crystal & symmetry & case & functional & Bader charge of the Ag atom in charge state +3 [e] & Bader charge of the Ag atom in charge state +2 [e] & Bader charge of the Ag atom in charge state +1 [e] & Bader charge of the Ag atom in charge state -1 [e] \\
\hline
ScAl7N8 & Cm & interstitial Ag, an ordered alloy & r2SCAN meta-GGA & 0.62 & 0.45 & 0.14 & -0.88 \\